Compound	Symmetry	Case	Method	Remark	Result
amorphous SiO2 with 4.1 OH/nm²	-	loss peak (mostly the bend of OH bonded to Si) in the infrared difference spectrum (after less before, reacting groups only, field normal to the surface, 20 cm-1 line width) of the step O-H* + SiH3(NiPr2) → O-SiH3* + HNiPr2, lateral cell size 1.5 nm²	r²SCAN+rVV10	such values missed their lab check in r2SCAN+rVV10; one small patch, and a learned potential made the glass; the product may have lower forms	harmonic wavenumber 1067 cm-1
monoclinic hafnium(IV) oxide	-	defect pair of a S-on-O substitution and interstitial H, charge -1, at a 3-fold site of O, C1 symmetry, local vibrational mode: the 3rd highest of 3	r2SCAN	-	harmonic wavenumber 944 cm-1; harmonic wavenumber (¹⁸O in place of ¹⁶O at an O 2.28 Å from the defect's H) 941 cm-1
4H-carborundum	#186	defect pair of the C self-interstitial and interstitial H, 4H polytype, charge +1, Cs symmetry, local vibrational mode: the 3rd highest of 6, a bend or wag of H across its bond to C	RPBE at r²SCAN's lattice	-	harmonic wavenumber 1401 cm-1
Si (elemental silicon)	-	defect pair of a Bi substitutional and interstitial C, charge +1, Cs symmetry, local vibrational mode: the highest of 3	r2SCAN	-	harmonic wavenumber 995 cm-1; harmonic wavenumber (64-site cell, one k-point) 1021 cm-1; harmonic wavenumber (¹³C in place of ¹²C at the defect's C) 963 cm-1
β-trisilicon tetranitride	-	defect pair of a Mg-on-Si substitution and Si on the N site, charge 0, Cs symmetry, local vibrational mode: the only one, mostly of atoms other than the defect's Si, in a phonon gap	r2SCAN	its lab check passed, but had no case like this	harmonic wavenumber 800 cm-1; harmonic wavenumber (¹⁵N in place of ¹⁴N at an N 1.87 Å from the defect's Si) 792 cm-1
alpha-Al2O3	R-3c	C on O's site next to Hf on Al's site, charge +1, C1 symmetry, local vibrational mode: the only one	PBEsol at r²SCAN's lattice	its lab check passed, but had no case like this; may lie within the host's longitudinal optical band	harmonic wavenumber 909 cm-1
CN⁻(aq)	-	singlet; ligand, in any protonation state: cyanide	B3LYP-D4/C-PCM with no outer waters	-	harmonic wavenumber 2163 cm-1
AlN (aluminium nitride)	-	defect pair of a B-on-Al substitution and interstitial H, charge +1, Cs symmetry, local vibrational mode: the 2nd highest of 3	HSE06 at r²SCAN's lattice	-	harmonic wavenumber 996 cm-1
gaseous WO(OH)⁻	-	triplet, anion of: hydroxooxotungsten	ωB97X-D3(BJ)	a ground state's spin is unsure	harmonic wavenumber (mode 1 of 6 in ascending order) 116 cm-1; harmonic wavenumber (mode 2 of 6 in ascending order) 291 cm-1; harmonic wavenumber (mode 3 of 6 in ascending order) 413 cm-1; harmonic wavenumber (mode 4 of 6 in ascending order) 611 cm-1; harmonic wavenumber (mode 5 of 6 in ascending order) 975 cm-1; harmonic wavenumber (mode 6 of 6 in ascending order) 3979 cm-1
GaN(0001) with NH3 on one quarter of the topmost Ga atoms and NH2 on all the others	-	band of the torsion of NH2 bonded to Ga (mixed with the Ga-N stretch of NH2 bonded to Ga; the 2nd highest in wavenumber of 4 such; 2 modes per cell), lateral cell size 1.0 nm²	rev-vdW-DF2	the slab has an unscreened polarization field	harmonic wavenumber (intensity-weighted mean) 512 cm-1
hafnon (hafnium(IV) silicate)	-	defect pair of Si on the Hf site and an O vacancy defect, charge +2, Cs symmetry, local vibrational mode: the highest of 5, mostly of atoms other than the defect's Si, in a phonon gap	r2SCAN	its lab check passed, but had no case like this	harmonic wavenumber 848 cm-1; harmonic wavenumber (96-site cell) 825 cm-1
gaseous ReCl2	-	name: rhenium dichloride	ωB97X-D3(BJ)	-	harmonic wavenumber (mode 1 of 4 in ascending order) 58 cm-1; harmonic wavenumber (mode 2 of 4 in ascending order) 60 cm-1; harmonic wavenumber (mode 3 of 4 in ascending order) 377 cm-1; harmonic wavenumber (mode 4 of 4 in ascending order) 394 cm-1
wurtzite ZnO	P63mc	Sn on Zn's site next to interstitial H, charge +1, Cs symmetry, local vibrational mode: the highest of 4, mainly a stretch of O-H	PBEsol at r²SCAN's lattice	-	harmonic wavenumber 3334 cm-1